Relaxed structures from a DFT study of interstitial O near the interface of HfO2/SiO2 on Si0.75Ge0.25(001) strained to Si

They can include metastable forms and reference structures, such as a clean host or a free molecule. Learned potentials proposed many of the starting structures, and made any amorphous part.

A periodic cell (Ge22H4Hf33O131Si100), relaxed in r2SCAN:
290
Lattice="10.8885 0 0 0 10.8885 0 1.0626 -0.3853 38.1647" pbc="T T T"
O 2.841 2.762 0.079
O 8.309 8.133 0.129
Si 4.047 3.86 0.225
Si 9.474 9.268 0.204
Si 1.591 1.747 0.327
Si 1.996 7.055 0.294
Si 4.067 9.387 0.284
Si 7.203 6.979 0.404
Si 7.501 1.801 0.488
Si 9.14 3.57 0.489
Ge 2.822 0.054 1.544
Si 0.241 8.134 1.502
Si 8.511 0.049 1.637
Si 5.674 2.771 1.61
Si 3.066 5.503 1.64
Ge 5.585 8.177 1.633
Ge 8.299 5.387 1.737
Ge 0.065 2.751 1.767
Si 4.291 1.371 2.94
Ge 1.554 4.207 3.002
Si 9.805 6.787 2.966
Si 1.516 9.518 2.973
Ge 7.016 9.611 2.973
Si 6.912 4.087 3.138
Si 4.331 6.802 3.113
Si 9.763 1.29 3.176
Si 5.609 0.037 4.377
Ge 2.93 2.731 4.361
Si 8.342 2.708 4.431
Si 0.197 5.504 4.44
Si 2.907 8.195 4.373
Ge 8.398 8.156 4.352
Si 5.645 5.468 4.518
Si 0.253 10.839 4.473
Si 1.584 1.363 5.807
Si 6.973 1.362 5.759
Si 4.255 4.099 5.791
Si 9.728 4.091 5.784
Si 1.562 6.849 5.762
Si 7.036 6.826 5.827
Si 4.28 9.543 5.772
Si 9.736 9.515 5.78
Ge 8.35 -0.004 7.145
Si 2.961 0.037 7.171
Si 0.204 2.727 7.163
Ge 5.613 2.714 7.152
Ge 2.899 5.472 7.167
Si 8.403 5.468 7.177
Ge 11.063 8.144 7.177
Si 5.651 8.188 7.17
Si 9.731 1.367 8.531
Si 4.311 6.809 8.549
Si 4.291 1.366 8.588
Si 1.534 4.099 8.557
Ge 6.996 4.117 8.555
Si 9.718 6.792 8.606
Si 7.003 9.525 8.57
Ge 1.562 9.564 8.551
Si 5.686 0.023 9.937
Si 11.027 0 9.92
Si 2.944 2.786 9.903
Ge 8.365 2.702 9.962
Si 11.085 5.441 9.963
Si 5.622 5.462 9.96
Ge 2.95 8.157 9.956
Si 8.351 8.167 9.955
Si 1.549 1.395 11.139
Si 9.703 4.111 11.318
Si 1.551 6.796 11.344
Si 6.982 6.807 11.312
Si 4.362 9.544 11.276
Si 6.999 1.345 11.395
Si 4.29 4.107 11.371
Si 9.688 9.53 11.357
Ge 2.941 0.076 12.495
Ge 11.087 2.673 12.574
Si 2.954 5.519 12.734
Ge 8.318 5.45 12.742
Ge 5.666 8.183 12.746
Si 11.082 8.168 12.697
Si 8.335 -0.024 12.79
Si 5.649 2.723 12.762
Si 1.633 9.587 13.888
Si 4.275 1.299 14.041
Si 9.79 1.306 14.048
Ge 1.56 4.077 13.979
Si 9.736 6.846 14.111
Si 6.946 4.066 14.21
Si 4.22 6.911 14.194
Ge 7.007 9.537 14.326
Si 0.551 0.177 15.319
Si 2.682 2.465 15.252
Si 8.696 2.901 15.32
Si 10.87 5.199 15.306
Si 3.237 8.758 15.371
Si 5.033 10.412 15.399
Si 5.821 5.774 15.467
Si 8.218 7.879 15.606
O 1.591 1.36 15.77
O 9.717 4.106 15.797
O 7.061 6.761 15.862
H 0.71 5.801 16.441
O 3.272 3.171 16.597
O 8.302 2.02 16.659
O 11.174 10.243 16.721
H 5.282 -0.023 16.798
O 2.443 8.628 16.838
O 5.124 5.508 16.932
O 8.795 8.216 17.114
O 6.422 3.42 17.64
Si 1.228 9.321 17.689
O 11.327 3.728 17.968
Si 7.73 2.583 18.06
O 9.71 5.962 18.105
Si 2.917 3.256 18.165
Si 5.483 4.592 18.204
Si 9.649 7.567 18.338
O 11.141 8.195 18.333
O 1.685 4.307 18.496
O 2.742 1.773 18.726
O 8.858 3.519 18.739
Si 10.109 4.539 18.768
O 4.138 4.019 18.883
O 1.895 10.185 18.888
O 7.235 1.456 19.084
O 6.278 5.355 19.385
Si 2.058 0.691 19.701
O 8.926 7.819 19.793
O 0.582 1.278 20.056
O 6.655 10.037 20.162
O 10.563 4.795 20.281
Si 7.475 0.545 20.393
O 9.095 0.358 20.512
Si 6.434 5.143 20.981
O 2.916 0.526 21.055
Si 10.37 1.063 21.193
Si 9.179 8.024 21.383
O 7.832 4.524 21.459
Hf 5.98 8.783 21.498
O 5.268 4.17 21.572
O 6.364 6.656 21.593
O 10.357 8.986 21.71
O 7.048 1.202 21.797
O 3.228 5.757 21.817
O 10.053 2.451 22.047
Hf 9.766 4.49 22.004
O 4.116 8.232 22.035
O 9.341 6.61 22.225
O 7.844 8.569 22.243
O 2.859 3.132 22.323
Si 3.88 4.37 22.34
O 1.52 7.694 22.314
O 10.973 0.286 22.488
Si 2.986 7.184 22.527
O 5.35 10.29 22.74
Hf 3.157 1.023 22.953
O 11.328 4.845 23.299
Hf 0.668 9.24 23.278
Hf 7.59 6.614 23.454
O 2.555 9.952 23.46
Hf 6.57 0.841 23.693
O 4.908 1.966 23.749
O 1.583 1.805 23.877
O 3.84 4.607 23.998
O 6.473 5.007 23.98
Hf 10.427 1.538 24.111
O 8.403 1.974 24.147
O 8.881 4.86 24.115
O 5.87 7.608 24.145
O 3.329 7.209 24.202
Hf 1.853 3.819 24.332
Hf 4.42 9.19 24.283
O 11.448 7.832 24.82
Hf 10.43 6.033 24.902
O 8.706 7.429 24.934
O 10.633 10.601 24.889
O 6.213 10.135 25.046
Hf 5.04 5.929 25.131
O 3.714 0.335 25.207
Hf 7.507 3.602 25.155
O 11.001 3.079 25.405
O 1.378 5.476 25.635
O 6.585 1.662 25.703
Hf 4.548 2.198 25.882
O 2.719 3.005 26.05
O 5.589 4.009 26.078
Hf 2.151 7.315 26.164
O 3.714 8.769 26.189
O 6.681 6.281 26.48
O 3.758 6.021 26.657
O 8.6 9.761 26.67
O 9.785 5.997 26.771
Hf 6.815 -0.252 26.91
Hf 8.288 7.581 26.934
Hf 10.517 10.418 26.943
O 1.451 0.775 27
O 1.275 9.118 27.023
O 7.992 3.755 27.051
Hf 3.014 10.471 27.059
O 9.919 1.453 27.178
Hf 0.932 2.715 27.309
O 4.691 0.878 27.505
O 6.492 8.812 27.714
Hf 6.5 4.909 28.035
O 1.944 6.905 28.227
O 9.963 7.942 28.181
O 7.264 1.125 28.344
O 10.383 3.912 28.354
Hf 8.87 2.492 28.527
O 2.236 3.786 28.468
O 4.901 3.654 28.595
Hf 3.371 5.469 28.642
O 8.011 6.167 28.697
Hf 9.943 5.852 28.91
O 5.217 6.379 29.001
O 2.763 9.721 29.02
O 10.613 10.333 29.025
Hf 0.824 8.507 29.132
Hf 5.595 1.872 29.357
O 0.917 1.864 29.497
Hf 5.76 8.318 29.543
O 7.292 3.464 29.552
O 5.406 10.478 29.815
O 3.723 1.502 30.045
O 11.063 6.93 30.269
O 9.271 1.878 30.422
Hf 2.351 2.964 30.35
O 2.901 5.104 30.53
O 7.374 8.192 30.523
Hf 10.893 0.487 30.736
Hf 3.604 10.357 30.673
O 9.528 4.663 30.889
O 4.396 8.463 31.04
O 0.906 9.356 31.04
O 5.843 2.501 31.389
Hf 7.921 3.238 31.545
O 1.94 0.851 31.751
O 1.046 3.683 31.801
Si 10.568 4.497 32.107
Si 7.702 8.396 32.091
O 3.493 3.373 32.223
O 7.065 4.923 32.222
Hf 11.155 7.863 32.297
O 9.873 0.089 32.427
O 2.383 7.206 32.411
O 9.163 7.835 32.358
O 7.454 9.945 32.459
Hf 2.505 5.177 32.609
Si 4.824 2.595 32.666
O 7.796 1.699 32.777
O 11.225 5.806 32.775
O 6.49 7.584 32.909
O 3.202 9.83 32.851
O 4.255 1.109 33.032
Si 8.399 0.24 33.07
Si 2.74 0.469 33.14
O 4.714 5.936 33.088
Hf 4.044 7.944 33.113
O 9.746 3.578 33.205
Si 6.364 5.93 33.239
O 5.431 3.312 33.999
O 11.186 8.714 34.088
O 1.915 0.774 34.457
O 2.43 5.179 34.571
O 8.252 0.055 34.694
O 7.173 5.829 34.653
Si 9.967 3.424 34.867
O 3.405 7.592 34.969
O 11.495 2.876 35.204
O 8.776 2.496 35.406
O 9.627 4.904 35.409
O 9.248 7.459 35.393
O 3.477 2.534 35.476
Si 5.104 2.788 35.527
Si 10.747 8.126 35.519
Si 1.944 1.954 35.58
Si 8.477 6.049 35.61
Si 2.428 6.429 35.594
Si 7.794 1.228 35.706
O 6.182 1.554 35.658
O 11.809 6.96 35.873
O 5.438 3.779 36.782
O 10.808 9.197 36.771
O 1.849 1.263 37.042
O 2.836 5.854 37.063
O 7.865 5.97 37.112
O 8.117 0.762 37.21
H 5.784 9.575 37.243
H 10.7 3.622 37.336
O 4.016 7.904 37.971

A periodic cell (Ge22H4Hf33O131Si100), relaxed in r2SCAN:
290
Lattice="10.8885 0 0 0 10.8885 0 1.0626 -0.3853 38.1647" pbc="T T T"
O 2.842 2.779 0.08
O 8.311 8.148 0.127
Si 4.05 3.874 0.222
Si 9.478 9.282 0.2
Si 1.595 1.761 0.33
Si 2.001 7.071 0.294
Si 4.071 9.403 0.282
Si 7.207 6.992 0.402
Si 7.505 1.815 0.488
Si 9.145 3.586 0.487
Ge 2.829 0.071 1.544
Si 0.246 8.152 1.5
Si 8.519 0.065 1.636
Si 5.679 2.788 1.609
Si 3.074 5.52 1.639
Ge 5.591 8.195 1.631
Ge 8.306 5.404 1.735
Ge 0.069 2.769 1.766
Si 4.296 1.391 2.94
Ge 1.56 4.226 2.999
Si 9.81 6.806 2.964
Si 1.521 9.537 2.972
Ge 7.022 9.629 2.971
Si 6.917 4.106 3.136
Si 4.337 6.822 3.112
Si 9.768 1.309 3.177
Si 5.616 0.058 4.375
Si 8.347 2.73 4.429
Ge 2.935 2.753 4.36
Si 0.204 5.524 4.437
Si 2.914 8.216 4.371
Ge 8.405 8.177 4.35
Si 0.261 -0.029 4.472
Si 5.653 5.489 4.516
Si 1.591 1.385 5.807
Si 6.977 1.385 5.758
Si 4.261 4.123 5.789
Si 9.735 4.114 5.782
Si 7.044 6.848 5.826
Si 1.568 6.871 5.759
Si 9.743 9.537 5.778
Si 4.287 9.566 5.771
Ge 8.359 0.022 7.14
Si 2.969 0.06 7.17
Ge 5.615 2.737 7.151
Si 0.211 2.751 7.162
Ge 2.908 5.5 7.165
Si 8.412 5.492 7.176
Si 5.66 8.213 7.168
Ge 11.072 8.166 7.176
Si 9.739 1.39 8.531
Ge 7.002 4.14 8.549
Si 4.318 6.839 8.548
Ge 1.573 9.586 8.549
Si 4.294 1.391 8.592
Si 1.543 4.125 8.553
Si 9.726 6.819 8.605
Si 7.01 9.556 8.565
Si 5.695 0.05 9.939
Si 11.039 0.023 9.918
Si 2.945 2.813 9.906
Si 8.362 8.205 9.948
Ge 8.366 2.722 9.958
Si 5.63 5.488 9.951
Si 11.098 5.468 9.958
Ge 2.966 8.193 9.962
Si 1.551 1.418 11.144
Si 9.71 4.133 11.301
Si 1.565 6.826 11.337
Si 6.984 6.85 11.292
Si 4.377 9.582 11.294
Si 7.006 1.366 11.403
Si 4.302 4.134 11.364
Si 9.697 9.564 11.36
Ge 2.961 0.127 12.514
Ge 11.065 2.681 12.571
Si 2.971 5.549 12.722
Ge 8.331 5.497 12.699
Si 11.101 8.203 12.69
Si 8.343 0.001 12.808
Si 5.656 2.752 12.764
Ge 5.686 8.212 12.757
Ge 1.569 4.086 13.927
Si 1.644 9.627 13.886
Si 4.292 1.347 14.082
Si 9.767 1.345 14.088
Si 9.747 6.866 14.08
Si 6.97 4.129 14.162
Si 4.235 6.934 14.195
Ge 7.04 9.548 14.357
Si 10.886 5.211 15.247
Si 0.554 0.212 15.318
Si 2.669 2.519 15.267
Si 8.669 2.977 15.334
Si 3.253 8.788 15.36
Si 5.055 10.433 15.409
Si 5.845 5.794 15.459
Si 8.269 7.862 15.627
O 1.585 1.401 15.778
O 9.77 4.112 15.805
O 7.077 6.782 15.874
H 0.763 5.829 16.347
O 8.049 2.156 16.619
O 3.145 3.292 16.618
O 11.19 10.268 16.715
H 5.29 -0.019 16.817
O 2.462 8.65 16.825
O 5.159 5.475 16.905
O 8.913 8.094 17.128
Si 1.283 9.391 17.686
O 5.946 3.188 17.858
Si 7.41 2.55 18.042
Si 2.658 3.415 18.155
O 1.207 4.113 18.245
Si 5.25 4.595 18.244
O 10.08 5.947 18.174
Si 9.795 7.533 18.375
O 11.218 8.303 18.416
O 9.717 3.282 18.559
O 8.331 3.771 18.696
O 2.721 1.957 18.817
Si 10.687 4.607 18.847
O 2.009 10.304 18.808
O 3.769 4.368 18.851
O 7.255 1.303 19.02
O 6.149 5.301 19.387
Si 2.092 0.768 19.698
O 8.998 7.733 19.798
O 0.583 1.253 20.056
O 6.67 9.953 20.165
Si 7.482 0.469 20.379
O 10.787 4.852 20.423
O 9.101 0.303 20.522
O 2.942 0.548 21.048
Si 6.41 5.102 20.97
Si 10.368 1.034 21.188
O 7.833 4.526 21.439
Si 9.198 7.977 21.391
Hf 5.973 8.73 21.511
O 5.259 4.118 21.583
O 6.341 6.614 21.588
O 10.351 8.967 21.729
O 7.037 1.157 21.764
O 3.229 5.731 21.831
O 10.04 2.426 22.031
Hf 9.766 4.463 22.011
O 4.099 8.208 22.037
O 7.847 8.51 22.231
O 2.839 3.115 22.338
O 9.361 6.577 22.253
O 1.509 7.664 22.328
Si 3.874 4.341 22.354
O 10.984 0.27 22.487
Si 2.977 7.157 22.537
O 5.354 10.256 22.737
Hf 3.15 1.007 22.957
O 11.313 4.806 23.325
Hf 0.666 9.222 23.287
Hf 7.586 6.575 23.445
O 2.555 9.933 23.454
Hf 6.566 0.817 23.674
O 4.904 1.941 23.74
O 1.579 1.782 23.89
O 3.837 4.577 24.012
O 6.464 4.976 23.985
Hf 10.424 1.516 24.109
O 8.396 1.947 24.134
O 8.874 4.827 24.113
O 5.865 7.583 24.131
O 3.325 7.186 24.211
Hf 1.847 3.796 24.349
Hf 4.417 9.17 24.283
O 11.44 7.814 24.829
Hf 10.422 6.015 24.9
O 8.691 7.399 24.932
O 10.627 10.581 24.89
O 6.21 10.118 25.04
Hf 5.037 5.909 25.136
O 3.71 0.314 25.207
Hf 7.501 3.573 25.157
O 10.994 3.046 25.418
O 1.369 5.458 25.643
O 6.582 1.641 25.693
Hf 4.545 2.177 25.879
O 2.716 2.98 26.064
O 5.586 3.987 26.087
Hf 2.147 7.294 26.17
O 3.711 8.75 26.19
O 6.67 6.266 26.484
O 3.754 5.999 26.662
O 8.596 9.74 26.666
O 9.775 5.978 26.77
Hf 6.815 -0.267 26.903
Hf 8.283 7.561 26.932
Hf 10.513 10.395 26.947
O 1.445 0.752 27.005
O 1.274 9.099 27.026
O 7.988 3.737 27.052
Hf 3.012 10.453 27.06
O 9.912 1.428 27.189
Hf 0.928 2.691 27.32
O 4.686 0.866 27.504
O 6.484 8.801 27.714
Hf 6.496 4.892 28.039
O 1.943 6.888 28.232
O 9.964 7.926 28.175
O 7.256 1.11 28.341
O 10.376 3.894 28.357
Hf 8.864 2.475 28.529
O 2.229 3.773 28.476
O 4.894 3.645 28.607
Hf 3.371 5.452 28.649
O 8.008 6.153 28.698
Hf 9.94 5.836 28.909
O 5.215 6.367 29.005
O 2.762 9.704 29.021
O 10.609 10.315 29.029
Hf 0.823 8.491 29.134
Hf 5.589 1.856 29.359
O 0.915 1.848 29.501
Hf 5.757 8.307 29.543
O 7.288 3.449 29.554
O 5.401 10.469 29.82
O 3.718 1.489 30.048
O 11.057 6.918 30.27
O 9.267 1.862 30.425
Hf 2.347 2.951 30.356
O 2.898 5.092 30.537
O 7.373 8.188 30.522
Hf 10.889 0.472 30.739
Hf 3.597 10.345 30.675
O 9.526 4.65 30.89
O 4.393 8.452 31.042
O 0.908 9.343 31.041
O 5.84 2.488 31.391
Hf 7.917 3.226 31.546
O 1.936 0.84 31.756
O 1.043 3.671 31.805
Si 10.564 4.487 32.108
Si 7.7 8.388 32.092
O 3.49 3.361 32.228
O 7.063 4.912 32.224
Hf 11.153 7.851 32.297
O 9.871 0.078 32.432
O 2.382 7.194 32.413
O 9.161 7.826 32.358
O 7.452 9.935 32.467
Hf 2.502 5.166 32.614
Si 4.822 2.583 32.668
O 7.795 1.69 32.781
O 11.222 5.796 32.777
O 6.488 7.574 32.906
O 3.201 9.82 32.854
O 4.253 1.099 33.038
Si 8.397 0.23 33.076
Si 2.738 0.459 33.144
O 4.713 5.925 33.093
Hf 4.043 7.934 33.112
O 9.742 3.571 33.208
Si 6.363 5.921 33.24
O 5.432 3.305 33.999
O 11.188 8.709 34.086
O 1.916 0.768 34.463
O 2.427 5.177 34.577
O 8.251 0.051 34.701
O 7.175 5.824 34.654
Si 9.966 3.422 34.869
O 3.405 7.591 34.969
O 11.495 2.873 35.205
O 8.774 2.494 35.41
O 9.627 4.902 35.411
O 9.249 7.458 35.392
O 3.477 2.533 35.477
Si 5.104 2.787 35.528
Si 10.748 8.127 35.517
Si 1.945 1.953 35.581
Si 8.479 6.049 35.61
Si 2.428 6.43 35.597
Si 7.794 1.226 35.71
O 6.181 1.553 35.664
O 11.809 6.961 35.879
O 5.44 3.785 36.777
O 10.81 9.204 36.765
O 1.851 1.268 37.047
O 2.841 5.863 37.068
O 7.868 5.977 37.114
O 8.118 0.766 37.215
H 5.787 9.593 37.241
H 10.707 3.638 37.334
O 4.02 7.92 37.968

A periodic cell (Ge22H4Hf33O131Si100), relaxed in r2SCAN:
290
Lattice="10.8885 0 0 0 10.8885 0 1.0626 -0.3853 38.1647" pbc="T T T"
O 2.852 2.792 0.077
O 8.323 8.159 0.124
Si 4.06 3.888 0.215
Si 9.488 9.295 0.194
Si 1.606 1.773 0.331
Si 2.014 7.085 0.292
Si 4.085 9.416 0.273
Si 7.218 7.004 0.401
Si 7.518 1.829 0.486
Si 9.16 3.6 0.481
Ge 2.847 0.085 1.539
Si 0.261 8.17 1.495
Si 8.536 0.081 1.632
Si 5.694 2.807 1.603
Si 3.091 5.537 1.634
Ge 5.605 8.212 1.626
Ge 8.324 5.419 1.731
Ge 0.084 2.788 1.764
Si 4.314 1.409 2.934
Ge 1.577 4.245 2.993
Si 9.828 6.824 2.958
Si 1.538 9.554 2.967
Ge 7.038 9.647 2.965
Si 6.934 4.124 3.131
Si 4.354 6.839 3.107
Si 9.785 1.326 3.173
Ge 8.425 8.198 4.344
Si 5.636 0.079 4.37
Si 8.366 2.749 4.425
Ge 2.955 2.774 4.354
Si 0.225 5.546 4.431
Si 2.933 8.236 4.366
Si 0.282 -0.007 4.466
Si 5.675 5.511 4.511
Si 1.612 1.408 5.8
Si 6.997 1.406 5.753
Si 4.283 4.145 5.782
Si 9.757 4.136 5.774
Si 1.589 6.893 5.754
Si 7.066 6.87 5.82
Si 4.308 9.588 5.764
Si 9.764 9.56 5.771
Ge 8.383 0.047 7.135
Ge 5.638 2.761 7.145
Si 2.992 0.086 7.162
Si 0.236 2.777 7.155
Ge 2.933 5.525 7.158
Si 8.438 5.516 7.168
Ge 0.206 8.191 7.168
Si 5.683 8.238 7.161
Si 9.764 1.417 8.524
Si 1.57 4.151 8.545
Ge 7.029 4.165 8.539
Si 4.344 6.865 8.543
Ge 1.596 9.612 8.539
Si 4.316 1.416 8.586
Si 9.749 6.846 8.599
Si 7.035 9.58 8.558
Si 11.065 0.049 9.907
Si 5.72 0.077 9.93
Si 2.973 2.842 9.901
Si 5.663 5.516 9.942
Si 11.129 5.5 9.947
Si 8.384 8.23 9.944
Ge 8.394 2.753 9.952
Ge 2.995 8.226 9.953
Si 1.578 1.443 11.133
Si 9.741 4.17 11.287
Si 1.597 6.858 11.326
Si 7.009 6.876 11.295
Si 4.407 9.611 11.289
Si 9.721 9.593 11.348
Si 7.029 1.396 11.392
Si 4.34 4.164 11.355
Ge 2.997 0.163 12.505
Ge 11.091 2.713 12.551
Ge 8.37 5.529 12.698
Si 3.02 5.591 12.705
Si 11.128 8.236 12.674
Si 8.359 0.028 12.793
Si 5.692 2.783 12.763
Ge 5.708 8.241 12.761
Ge 1.62 4.118 13.882
Si 1.672 9.66 13.863
Si 4.324 1.38 14.083
Si 9.773 1.388 14.059
Si 9.782 6.908 14.078
Si 7.014 4.157 14.163
Si 4.264 6.965 14.212
Ge 7.061 9.581 14.357
Si 10.95 5.242 15.197
Si 0.57 0.27 15.256
Si 2.699 2.566 15.252
Si 8.709 3.009 15.352
Si 3.251 8.819 15.367
Si 5.069 10.46 15.415
Si 5.904 5.823 15.453
Si 8.309 7.911 15.636
O 1.598 1.455 15.724
O 9.848 4.13 15.746
O 7.125 6.821 15.888
H 0.838 5.837 16.299
O 3.141 3.308 16.631
O 8.148 2.204 16.674
O 11.194 10.365 16.667
H 5.314 0.016 16.818
O 2.411 8.688 16.813
O 5.24 5.438 16.888
O 8.956 8.175 17.132
Si 1.3 9.541 17.666
O 6.136 3.237 17.961
Si 7.511 2.415 18.14
Si 2.643 3.49 18.159
O 1.144 4.111 18.214
O 10.452 6.245 18.197
O 9.202 4.18 18.345
Si 5.323 4.603 18.253
Si 9.856 7.728 18.413
O 11.175 8.646 18.547
O 2.128 10.464 18.697
O 3.806 4.424 18.804
Si 10.685 4.781 18.814
O 2.718 2.092 18.927
O 7.125 1.106 18.971
O 8.713 3.038 19.116
O 6.171 5.349 19.409
Si 2.092 0.839 19.706
O 8.982 7.763 19.803
O 11.431 1.22 20.033
O 6.646 9.835 20.198
Si 7.437 0.364 20.374
O 10.765 4.753 20.404
O 9.066 0.259 20.503
Si 6.383 5.087 20.988
O 2.906 0.547 21.063
Si 10.333 0.993 21.174
Si 9.166 7.957 21.407
O 7.797 4.498 21.458
O 5.22 4.097 21.567
O 6.305 6.583 21.634
Hf 5.931 8.674 21.575
O 7.002 1.081 21.751
O 3.185 5.702 21.844
O 10.315 8.942 21.764
O 10.005 2.38 22.033
Hf 9.734 4.414 21.998
O 4.043 8.178 22.032
O 9.331 6.535 22.23
O 7.825 8.471 22.27
O 2.816 3.088 22.355
Si 3.846 4.317 22.36
O 1.461 7.625 22.356
O 10.963 0.242 22.477
Si 2.933 7.128 22.552
O 5.287 10.243 22.758
Hf 3.135 0.973 22.969
O 11.28 4.762 23.32
Hf 11.523 9.2 23.308
Hf 7.576 6.54 23.455
O 2.526 9.904 23.472
Hf 6.538 0.787 23.674
O 4.886 1.923 23.75
O 1.557 1.747 23.897
O 3.817 4.556 24.017
O 6.438 4.948 23.993
Hf 10.4 1.492 24.097
O 8.367 1.921 24.128
O 8.851 4.8 24.116
O 5.837 7.568 24.122
O 3.298 7.164 24.224
Hf 1.823 3.763 24.345
Hf 4.381 9.152 24.31
Hf 10.405 5.981 24.903
O 8.678 7.372 24.935
O 11.413 7.788 24.851
O 10.601 10.56 24.891
O 6.196 10.093 25.043
Hf 5.014 5.889 25.138
O 3.696 0.284 25.22
Hf 7.478 3.545 25.159
O 10.971 3.018 25.418
O 1.352 5.429 25.639
O 6.562 1.616 25.699
Hf 4.526 2.158 25.885
O 2.694 2.955 26.065
O 5.565 3.965 26.096
Hf 2.122 7.268 26.18
O 3.69 8.724 26.214
O 6.65 6.249 26.482
O 3.734 5.974 26.667
O 8.58 9.719 26.669
O 9.76 5.953 26.773
Hf 8.268 7.539 26.933
Hf 6.801 10.602 26.905
O 1.427 0.732 27.011
O 1.255 9.081 27.035
Hf 10.495 10.377 26.952
O 7.969 3.717 27.052
Hf 2.992 10.434 27.076
O 9.895 1.408 27.197
Hf 0.909 2.672 27.321
O 4.666 0.851 27.513
O 6.469 8.782 27.717
Hf 6.478 4.874 28.04
O 1.92 6.864 28.238
O 9.947 7.905 28.178
O 7.239 1.092 28.345
O 10.36 3.875 28.359
Hf 8.846 2.457 28.533
O 2.212 3.753 28.479
O 4.877 3.63 28.615
Hf 3.356 5.431 28.654
O 7.991 6.135 28.698
Hf 9.924 5.817 28.913
O 5.2 6.35 29.008
O 2.742 9.686 29.033
O 10.589 10.295 29.034
Hf 11.693 8.473 29.139
Hf 5.574 1.839 29.362
O 0.9 1.829 29.506
Hf 5.746 8.289 29.547
O 7.273 3.435 29.556
O 5.387 10.451 29.822
O 3.704 1.471 30.055
O 11.039 6.901 30.275
O 9.251 1.846 30.429
Hf 2.333 2.933 30.361
O 2.882 5.074 30.542
O 7.364 8.177 30.527
Hf 10.873 0.454 30.744
Hf 3.585 10.328 30.682
O 9.514 4.634 30.891
O 4.381 8.434 31.044
O 0.891 9.327 31.046
O 5.827 2.473 31.392
Hf 7.903 3.212 31.549
O 1.923 0.823 31.763
O 1.03 3.653 31.81
Si 10.552 4.472 32.11
Si 7.69 8.376 32.097
O 3.477 3.345 32.234
O 7.054 4.9 32.228
Hf 11.142 7.834 32.3
O 9.858 0.068 32.439
O 2.372 7.177 32.415
O 9.149 7.813 32.366
O 7.441 9.923 32.475
Hf 2.49 5.15 32.62
Si 4.811 2.568 32.67
O 7.78 1.678 32.786
O 11.212 5.779 32.78
O 6.476 7.562 32.908
O 3.19 9.806 32.856
O 4.243 1.083 33.041
Si 8.385 0.22 33.083
Si 2.728 0.445 33.149
O 4.705 5.91 33.1
Hf 4.035 7.918 33.112
O 9.73 3.558 33.21
Si 6.355 5.908 33.245
O 5.428 3.292 33.996
O 11.187 8.7 34.084
O 1.912 0.758 34.471
O 2.417 5.171 34.584
O 8.241 0.044 34.708
O 7.172 5.818 34.657
Si 9.96 3.415 34.871
O 3.396 7.586 34.97
O 11.489 2.865 35.204
O 8.768 2.49 35.413
O 9.624 4.897 35.41
O 9.247 7.456 35.392
O 3.473 2.532 35.476
Si 5.101 2.784 35.528
Si 10.746 8.125 35.518
Si 1.942 1.948 35.583
Si 8.477 6.046 35.61
Si 2.422 6.426 35.601
Si 7.788 1.222 35.716
O 6.175 1.549 35.673
O 11.803 6.957 35.886
O 5.442 3.793 36.767
O 10.814 9.211 36.757
O 1.854 1.272 37.053
O 2.844 5.869 37.072
O 7.872 5.982 37.117
O 8.119 0.768 37.222
H 5.799 9.603 37.231
H 10.723 3.654 37.329
O 4.034 7.931 37.96
